Computed values

## strontium molybdenum oxide Sr₂MoO₅ [P1]
r2SCAN results
position of the hole polaron level relative to the valence band edge: 1.66 eV
self-trapping energy of the hole polaron: 0.76 eV
depth of the self-trapped hole level on O: 1.66 eV